{"compound": "titanium nitride (TiN)", "observed": "bulk modulus 288 GPa (rock salt (B1))", "method": "LDA", "bulk modulus B0 [GPa]": 322}